First-principles data

Calculations on an In atom (with a share of the trapped electrons; neighbours O at 2.13, 2.14 and 2.53 Å; nearest metal Ga at 2.77 Å; 3.12 Å from the defect) at interstitial H (charge -1; as a hydroxyl; nearest metals Ga at 2.4 Å, Zn at 2.5 Å, In at 3.1 Å, Ga at 3.4 Å and Zn at 3.6 Å) in amorphous InGaZnO4 of low density (5.53 g/cm³) with r²SCAN (remark: not checked against measurements; a learned potential made the glass; metals trap two of the electrons, and in HSE06 such forms are almost never as stable as charge +1; includes a lasting rearrangement of the glass; without the cell's charged background, about 0.2 eV higher per unit of positive charge; with the core hole its sign may differ) yield an initial-state In 1s core-level shift (CLS) from the mean In binding energy in the defect-free film of 0.48 eV and an initial-state contribution to the In 1s binding energy shift, referenced to the same atom with no defect present of 0.53 eV.